r2SCAN+rVV10 predicts that AlCoMoTi (Pmmm) (+3% (010) biaxial strain) has an electronic DOS in a window of about ±0.2 eV centered on the Fermi energy of 1.074 states/eV per atom, a Fermi-surface average of vF of 3.082 10⁵ m/s, a strain energy per atom of 21.79 meV atom⁻¹ and an average of the two in-plane principal stresses (tension taken as positive) of 8.153 GPa. LAK gives TaNbN (Cm) (+3% biaxial strain in the (001) plane) an electronic DOS in a window of about ±0.2 eV centered on the Fermi energy of 0.329 states/eV per atom. DFT (r2SCAN) predicts that CNTaTi (R3m) (pressurized to 2 GPa) has an electronic DOS in a window of about ±0.2 eV centered on the Fermi energy of 0.326 states/eV per atom and a Fermi-surface average of vF of 6.768 10⁵ m/s. DFT (PBE) gives bcc In an electronic DOS in a window of about ±0.2 eV centered on the Fermi energy of 0.472 states/eV per atom, a Fermi-surface average of vF of 14.64 10⁵ m/s, a C11 of 35.45 GPa, a C12 of 36.75 GPa and a C44 of 9.87 GPa. DFT (PBE) gives C2N3Zr5 (R-3m) (shear strain of +1.5% between the [11-20] and [1-100] directions) an electronic DOS in a window of about ±0.2 eV centered on the Fermi energy of 0.233 states/eV per atom. DFT (LDA) gives AuO2 (Fmmm) (remark: doubtful: it relaxed to a cell whose proportions differ from the given one's by over 8%) an electronic DOS in a window of about ±0.2 eV centered on the Fermi energy of 0.939 states/eV per atom and a Fermi-surface average of vF of 2.337 10⁵ m/s. DFT (PBEsol) gives AlBi2FeO6 (I4/m) an electronic DOS in a window of about ±0.2 eV centered on the Fermi energy of 0.477 states/eV per atom, a spin polarization around the Fermi energy of -97.90 % and a largest atomic spin magnetic moment of 0.864 Bohr magnetons. DFT (PBE) predicts that Mg7Zr (Fm-3m) (remark: doubtful) has an electronic DOS in a window of about ±0.2 eV centered on the Fermi energy of 0.940 states/eV per atom.